Computed values

LC-ωPBE-D3(BJ)/SMD//B3LYP-D4 run on Ge–O bond cleavage in Ge(OH)3-OSi(OH)3 (a cluster model of SiGe oxide) by HF and H3O⁺ in aqueous solution, 3 further explicit waters, etchant at 1 mol/L, its parts already together, associative path (remark: this method missed its lab check) finished: Gibbs free energy of the reactant complex relative to the separated reactants at 25 °C = 27.6 kJ/mol, relative Gibbs energy of TS1 (Ge-F bond forming and H transfer, 25 °C, separated reactants taken as zero) = 37.0 kJ/mol, free energy of intermediate 1 (adduct) at 25 °C with respect to the separated reactants = 24.2 kJ/mol, G_rel of the 2nd TS (H transfer, 25 °C, reference: reactants at infinite separation) = 28.0 kJ/mol, ΔG of the second intermediate vs. separated reactants (adduct, 25 °C) = 24.5 kJ/mol, ΔG(TS3, Ge–O cleavage) vs. separated reactants at 25 °C = 31.4 kJ/mol
vdW-DF2 run on MeOH adsorbed on bare θ-TaN(0001), ending in Ta, coverage 1.12 per nm², intact (remark: the same calculation in r2SCAN+rVV10 missed its lab check; the surface is metastable, as it has a lower form; at best metastable, as a reacted form is lower in r2SCAN+rVV10) finished: electronic adsorption energy ΔE_ads, exothermic negative = -0.80 eV
r²SCAN-D4//ωB97X-D3(BJ) run on the gas-phase dissociative ionization e⁻ + BMe(OH2) → B(OH2)⁺ + CH3 + 2 e⁻ (remark: not checked against measurements) finished: minimum energy thermochemically required for the reaction at 0 K = 10.06 eV
PBEsol at r²SCAN's lattice run on InGaZnO4 (IGZO) in #10, Ga-O pair (Ga_Zn–O_i), Ga and Zn ordered in rows, charge -1, C1 symmetry (remark: further local modes may be missing) finished: ⟨d(O–Ga)⟩ over 2 Ga neighbors of the defect O = 1.811 Å
HSE06 run on β-silicon nitride in #176, B-B pair (B_Si–B_Si), in its lowest form at each charge (remark: the pair may not be bound; not checked against measurements) finished: ΔV_rel (q = -2, EF = EV) = -13.7 Å^3, defect relaxation volume in charge state -2 at EF = E_CBM = -18.1 Å^3, rate of change of the formation energy with equibiaxial tensile strain in (001), charge -2, Fermi level at the top of the valence band = 355 meV/%, strain derivative of the defect formation energy for uniaxial stress along [100] (tensile strain positive), charge state -2, EF at the VBM, minimum over defect orientations = 96 meV/%, upper limit over orientations of the formation energy vs. tensile strain slope, uniaxial stress along [100], charge -2, Fermi energy at the valence band edge = 111 meV/%
PBEsol on r²SCAN geometries run on TiC in Fm-3m, Cu on Ti's site, rich limits set by the pure elements or spontaneous vacancies, ignoring other compounds (remark: not checked against measurements) finished: solution energy of Cu under Ti-rich conditions, relative to bulk Cu = 5.24 eV, solution energy of Cu under C-rich conditions, relative to bulk Cu = 4.57 eV
r²SCAN-D4//ωB97X-D3(BJ) run on gaseous SnO(OH)2, name: dihydroxooxotin (remark: not checked against measurements) finished: IE_v = 9.96 eV, first adiabatic ionization energy = 9.59 eV, vertical electron affinity = 1.00 eV, AEA = 2.26 eV, anion vertical electron detachment energy (VEDE) = 3.16 eV
RPBE on rescaled rev-vdW-DF2 geometries run on Si-terminated C54 TiSi2(111) slab with In substituted at one Si site 0.6 Å below the surface, axes a < b < c (remark: the same calculation in rev-vdW-DF2 missed its lab check on pure metals; the clean surface is partly reconstructed) finished: substitutional impurity formation energy (μ_In set by gaseous InH3 minus 3/2 H2, μ_Si by bulk solid Si) = -1.22 eV, energy of the impurity at this site relative to the same kind of site 4.4 Å deep (negative means more stable here) = -1.27 eV